We ran r²SCAN on a substitutional C impurity at the B site (C$_\text{B}$) in W$_3$B$_2$ (P4/mbm, #127) (1 in 12) and found that its average DOS within approximately ±0.4 eV of the Fermi level is 0.412 states/eV per atom. We ran r²SCAN on neutral Cu on the As site (Cu$_\text{As}$) (3-fold site) in Sr$_3$Cu$_2$Zn$_2$As$_4$ (P$\bar{3}$m1, #164) (33-atom cell) and found that its average DOS within approximately ±0.4 eV of the Fermi level is 0.189 states/eV per atom. When Nb substituting for V (next to 2 Ru and 6 V) in V8Ru (I4/mmm) (1 in 24) is calculated with r2SCAN+rVV10, the average DOS within approximately ±0.4 eV of the Fermi level is 1.154 states/eV per atom. We ran r²SCAN on a substitutional Y impurity at the Sc site (Y$_\text{Sc}$) in Sc$_2$PtPd (P4/mmm, #123) (1 in 16) and found that its average DOS within approximately ±0.4 eV of the Fermi level is 0.600 states/eV per atom. When a substitutional Mn impurity at the Nb site (Mn$_\text{Nb}$) in A15 Nb$_3$Ge (1 in 24) is calculated with r2SCAN+rVV10, the average DOS within approximately ±0.4 eV of the Fermi level is 0.940 states/eV per atom, the spin polarization around the Fermi energy is -9.45 %, the net magnetic moment of the simulation cell (spin only) is 3.48 μB and the maximum site-projected spin moment is 3.295 μB. When a neutral O interstitial in Ti10Si7 (P-31m) (34-atom cell) is calculated with r²SCAN, the average DOS within approximately ±0.4 eV of the Fermi level is 0.579 states/eV per atom. We ran AM05 on Ti$_2$NbMn$_3$ (P4/mmm, #123) and found that its average DOS within approximately ±0.4 eV of the Fermi level is 0.997 states/eV per atom. We ran GGA-PBEsol on a substitutional W impurity at the Zr site (W$_\text{Zr}$) in ZrInSeS (R3m, #160) (1 in 7) (remark: doubtful: the cells may differ in a second way, such as a distortion that only some of them made, so their differences needn't come from the stated change) and found that its average DOS within approximately ±0.4 eV of the Fermi level is 0.402 states/eV per atom. We ran GGA-PBEsol on a neutral Hf vacancy (V$_\text{Hf}$) (8-fold site) in Hf$_2$Te$_3$ (R$\bar{3}$, #148) (30-atom cell) and found that its average DOS within approximately ±0.4 eV of the Fermi level is 0.426 states/eV per atom. We ran r²SCAN on MnIr$_7$ (I4/mmm, #139) and found that its average DOS within approximately ±0.4 eV of the Fermi level is 0.890 states/eV per atom and its maximum site-projected spin moment is 3.713 μB. When Lu$_2$Pt (Pnma, #62) is calculated with N12, the average DOS within approximately ±0.4 eV of the Fermi level is 0.855 states/eV per atom. When a substitutional Sb impurity at the Mo site (Sb$_\text{Mo}$) (site 3 of 4) in TiMo$_7$N$_8$ (P$\bar{6}$m2, #187) (14.3% Sb) is calculated with r²SCAN, the average DOS within approximately ±0.4 eV of the Fermi level is 0.338 states/eV per atom. We ran r²SCAN on Cs3RbHg4 (P1) and found that its average DOS within approximately ±0.4 eV of the Fermi level is 0.677 states/eV per atom and its mixing energy relative to CsHg and RbHg in the P$\bar{1}$ structure is 1.985 meV atom⁻¹. When a substitutional Zr impurity at the Y site (Zr$_\text{Y}$) in YPdSn (P$\bar{6}$2m, #189) (16.7% Zr) is calculated with GGA-PBEsol, the average DOS within approximately ±0.4 eV of the Fermi level is 0.377 states/eV per atom. We ran HISS on CaScTiPt2 (I-4m2) and found that its average DOS within approximately ±0.4 eV of the Fermi level is 0.579 states/eV per atom. We ran r²SCAN on neutral Si on the Fe site (Si$_\text{Fe}$) in ScFe$_4$Si$_2$ (P4$_2$/mnm, #136) (28-atom cell) (remark: doubtful) and found that its average DOS within approximately ±0.4 eV of the Fermi level is 0.639 states/eV per atom, its spin polarization around the Fermi energy is -6.47 %, its net magnetic moment of the simulation cell (spin only) is 21.86 μB and its maximum site-projected spin moment is 2.034 μB. We ran GAM on Ti4CoCu3 (I4mm) and found that its average DOS within approximately ±0.4 eV of the Fermi level is 0.943 states/eV per atom. When a neutral Zr vacancy (V$_\text{Zr}$) in ScZrTiAl (P4/nmm, #129) (32-atom cell) is calculated with r²SCAN, the average DOS within approximately ±0.4 eV of the Fermi level is 1.052 states/eV per atom. We ran HSE on Cd substituting for Mg (next to 3 Ir and 5 Rh) in Mg4IrRh3 (R-3m) (1 in 16) and found that its average DOS within approximately ±0.4 eV of the Fermi level is 0.373 states/eV per atom. We ran GGA-PBEsol on CoPtNi2Si2 (P4mm) and found that its average DOS within approximately ±0.4 eV of the Fermi level is 0.662 states/eV per atom. When Al$_3$N$_2$As (P3m1, #156) is calculated with r2SCAN+SOC, the average DOS within approximately ±0.4 eV of the Fermi level is 0.086 states/eV per atom. We ran optB88-vdW on A15 Nb$_3$Au and found that its average DOS within approximately ±0.4 eV of the Fermi level is 1.192 states/eV per atom. When Pt$_{12}$Ni$_3$Cu (P4/mmm, #123) is calculated with LDA (VWN), the average DOS within approximately ±0.4 eV of the Fermi level is 1.378 states/eV per atom, the spin polarization around the Fermi energy is -17.21 % and the maximum site-projected spin moment is 0.565 μB. We ran OFR2 on a substitutional W impurity at the Mo site (W$_\text{Mo}$) (next to 2 Mo and 6 V) in V$_3$Mo$_4$ (R$\bar{3}$, #148) (1 in 16) and found that its average DOS within approximately ±0.4 eV of the Fermi level is 0.760 states/eV per atom.